Computed values

Task: estimate the PBEsol ΔSCF on r2SCAN+rVV10 geometries result for a C atom (in C8H17FeN2; bonded to 3 H and C; C-C 1.53 Å; one of 4 alike) of the adsorbed product of the step O-H* + Fe(iPr-amd)2 → O-Fe(iPr-amd)* + HiPr-amd (iPr-amd = N,N'-diisopropylacetamidinato) on hydroxylated α-cristobalite SiO2(101) (single silanols, 4.9 OH/nm²) (surface coverage 0.61 nm⁻²) (remark: not checked against measurements; the product may have lower forms; less sure, as electrons probably drifted into a level that the hole pulls down).
Answer: C 1s BE shift from C with 4 bonded H neighbors in CH4 vapor -0.86 eV

Q: What does DD-RSH-CAM give for As replacing O in tetragonal perovskite barium titanate (Wyckoff 1b site, 2-fold coordinated by Ti, mean neighbour distance 2.05 Å) (remark: the perfect host is probably unstable at 0 K; this charge state isn't settled)?
A: The nearest-neighbour distance d_NN of As (neighbour: O), charge +7 is 1.74 Å and the As displacement from the ideal lattice site, charge state +7 is 1.69 Å.

Task: estimate the r2SCAN meta-GGA result for H migration by the interstitial mechanism in TiTaN2 (I41/amd) (at the highest saddle for diffusion within the (001) plane, H next to 1 N) (remark: the real crystal is probably full of vacancies, unlike this ideal one).
Answer: Bader charge on H -0.08 e and H Bader volume 2.5 Å³

Task: estimate the HSE06 hybrid DFT result for interstitial H near the interface of amorphous Al2O3 on bixbyite In2O3(001) (2.1 Å into the bixbyite In2O3 from interface 1, bonded to 1 O at charge +1, bonded to 1 In at charge -1) (remark: one site in one model; one charge is only metastable; not converged with the cell's size; its depth differs with its charge; this method missed its lab check; includes rebonding).
Answer: configuration coordinate displacement ΔQ for the +1/-1 transition 9.3 amu^½ Å

Q: What does rev-vdW-DF2 give for Re_4 cluster on monolayer WS2 (most stable cluster geometry obtained, surface reaction not included) (remark: the same calculation in r2SCAN+rVV10 missed its lab check; rests on an intact structure that is metastable against reacting with the surface)?
A: The E_form per atom (vs. bulk metal) is 3.67 eV, the cohesive energy per atom of the adsorbed cluster, including its bonding to the surface, vs. free atoms (positive = bound) is 4.41 eV and the fragmentation energy, N → 2 + 2 atoms, both fragments adsorbed is 5.01 eV.

Task: estimate the r2SCAN ΔSCF on r2SCAN+rVV10 geometries result for a C atom (bonded to 3 H and C; 5.3 Å above the adsorbate-free surface's top heavy atom; one of 3 alike) of intact adsorbed Zr(NEtMe)4 on amorphous Al2O3 with 7.2 OH groups/nm² (surface coverage 0.45 nm⁻²) (remark: not checked against measurements; one small patch, and a learned potential made the glass; the surface is metastable, as it has a lower form; at best metastable, as a reacted form is lower; a bond of the surface opens).
Answer: C 1s core-level shift (CLS) relative to C bonded to 3 H and C in gas-phase Zr(NEtMe)4 0.10 eV, initial-state part of the C 1s shift (relative to C bonded to 3 H and C in gaseous Zr(NEtMe)4) 0.66 eV and final-state (screening) part of the C 1s shift (relative to C bonded to 3 H and C in gaseous Zr(NEtMe)4) -0.56 eV

Task: estimate the r2SCAN meta-GGA result for an unsupported nanowire of diameter 1.24 nm with its axis along [0001], made of palladium silicide (Pd2Si) (No. 189) (wire stoichiometry Pd20Si10, 30 atoms in the 1D unit cell, temperature 300 K, axial current flow) (remark: not checked against measurements).
Answer: Sharvin conductance 4.90 G₀, ballistic electrical conductance divided by cross-section area 0.314 ×10¹⁵ S/m², (G_bal/A)/(G_bal/A)_bulk 0.669 and conductivity relative to bulk at the same constant relaxation time 0.392

Task: estimate the HSE06 on r2SCAN geometries result for an extra Sn atom in amorphous Ta3N5 (charge +2, Fermi level at mid-gap, mean over cells' lowest sites) (remark: not checked against measurements; a learned potential made the glass).
Answer: E_sol vs. isolated Sn atom -3.97 eV